Crystal & Symmetry & Theory & Shortest B–X distance (X in the first shell) [Å] & Longest B bond length in the first coordination shell [Å] \\
\hline
Mn$_{3}$FeB$_{3}$C & Pm, No. 6 & PBEsol & 1.720 & 1.767 \\